Calculated properties

[optB86b-vdW] α-CaH2, Sc-for-Ca substitution, 1 of 8 replaced (remark: doubtful: it includes the strain energy of another functional's geometry): substitution energy = 1.09 eV
[PBEsol] HfTiGe2Si2 (F222), Zr-for-Ti substitution, 1 of 6 replaced: substitution energy = -0.28 eV
[PET-OMat-S (machine-learned potential)] epsilon-HfH2, W-for-Hf substitution, 1 of 16 replaced: substitution energy = 2.66 eV
[PBE] CuZnAl4 (I422), Cd-for-Cu substitution, 1 of 4 replaced: substitution energy = 1.40 eV
[PET-MAD-S 1.6 (machine-learned potential)] ordered InAs0.5Sb0.5 (P4mm), Se-for-As substitution (site 1 of 4), 1 of 8 replaced: substitution energy = -0.43 eV
[PET-OMat-S (machine-learned potential)] Ir2SbAsS2 (P21), Te-for-Sb substitution, 1 of 4 replaced: substitution energy = 0.50 eV
[SevenNet-0 (machine-learned potential)] InAuSb2 (P3m1), Hg-for-Au substitution, 1 of 9 replaced: substitution energy = 0.04 eV
[PBE+D3] Cu2AlGaO4 (P-3m1), Na substituting for Cu, 1 in 8 (remark: doubtful: it includes the strain energy of another functional's geometry): substitution energy = -1.42 eV
[PET-MAD-S 1.6 (machine-learned potential)] HfZr5N6 (P-1), Sc substituting for Zr (site 2 of 3), 1 in 10: substitution energy = -0.82 eV
[r²SCAN+D3(BJ)-ATM+SOC] ordered W0.25Mo0.75S2 (Pmm2), Se-for-S substitution (site 3 of 4), 1 of 16 replaced (remark: doubtful: it includes the strain energy of another functional's geometry): substitution energy = 0.54 eV
[PBEsol] Mg3ZnO4 (Pmm2), N substituting for O (site 4 of 4), 1 in 16: substitution energy = 5.14 eV
[PBE] HfZrN2 (R-3m), Mo substituting for Zr, 1 in 7 (remark: doubtful: it includes the strain energy of another functional's geometry): substitution energy = 3.02 eV
[PBE+D3] SnSi3C2Ge2 (P3m1), Sb substituting for Sn, 1 in 4 (remark: doubtful: it includes the strain energy of another functional's geometry): substitution energy = 1.23 eV
[SevenNet-0 (machine-learned potential)] Pt3SSe5, N-for-S substitution in a sheet, 1 of 4 replaced: substitution energy = 2.54 eV
[PET-OMat-S (machine-learned potential)] 15R-SiC (R3m), B substituting for C (site 4 of 5), 1 in 20: substitution energy = 2.01 eV
[LDA] ordered SnS1.5Se0.5 (Imm2), Cl-for-Se substitution, 1 of 4 replaced (remark: doubtful: it includes the strain energy of another functional's geometry): substitution energy = -0.96 eV
[PBE] Sc2InAl3N6 (P31m), O substituting for N (next to 3 Al and 1 In), 1 in 18 (remark: doubtful: it includes the strain energy of another functional's geometry): substitution energy = -1.27 eV
[r2SCAN] Cd3HgS2Se2 (Pmm2), P-for-S substitution (next to 2 Cd and 2 Hg), 1 of 8 replaced: substitution energy = 1.94 eV
[PBEsol] ordered Sn0.2Si0.8C (P3m1), Ge-for-Si substitution (site 3 of 4), 1 of 12 replaced: substitution energy = 1.13 eV
[r2SCAN] HgZn5SeTe5 (P3m1), Li-for-Zn substitution (site 2 of 5), 1 of 15 replaced (remark: doubtful: it includes the strain energy of another functional's geometry): substitution energy = -0.81 eV
[AM05] zincblende GaBi (F-43m), Sn-for-Bi substitution, 1 of 16 replaced (remark: doubtful: it includes the strain energy of another functional's geometry): substitution energy = 0.04 eV
[LDA] ordered Ge0.1Si0.9 (R3m), As-for-Si substitution (site 5 of 9), 1 of 36 replaced (remark: doubtful: it includes the strain energy of another functional's geometry): substitution energy = 0.36 eV
[PW91] CoNi4Si10 (Immm), Ag-for-Ni substitution (site 2 of 2), 1 of 8 replaced (remark: doubtful: it includes the strain energy of another functional's geometry): substitution energy = 3.31 eV
[PBEsol] Ru2Al3 (I4/mmm), Hg-for-Al substitution (next to 6 Al and 8 Ru), 1 of 15 replaced: substitution energy = 2.75 eV
[r2SCAN] Sn6C5Ge (P3m1), B-for-C substitution (site 5 of 5), 1 of 15 replaced (remark: doubtful: it includes the strain energy of another functional's geometry): substitution energy = -1.07 eV
[PBE] L12 LaTl3 (Pm-3m), Cd substituting for Tl, 1 in 24: substitution energy = 0.13 eV
[SCAN] CoNiSi4 (R-3m), Pt substituting for Co, 1 in 4 (remark: doubtful: it includes the strain energy of another functional's geometry): substitution energy = -0.08 eV
[PBEsol] Co2NiSi6 (P-3m1), Zn-for-Ni substitution, 1 of 4 replaced: substitution energy = 2.77 eV
[optB88-vdW] PbGe (P3m1), Sb-for-Pb substitution (site 1 of 3), 1 of 12 replaced (remark: doubtful: it includes the strain energy of another functional's geometry): substitution energy = 0.54 eV
[PET-OMat-S (machine-learned potential)] GaAl3As4 (R3m), Cd substituting for Al (site 3 of 3), 1 in 12: substitution energy = 1.28 eV
[PET-OMAD-S (machine-learned potential)] ZrPtSi2 (Pmn21), Ir-for-Pt substitution, 1 of 8 replaced: substitution energy = -0.07 eV
[r²SCAN+rVV10] MgCdZnO3 (Cm), Li-for-Zn substitution, 1 of 6 replaced (remark: doubtful: it includes the strain energy of another functional's geometry): substitution energy = 1.32 eV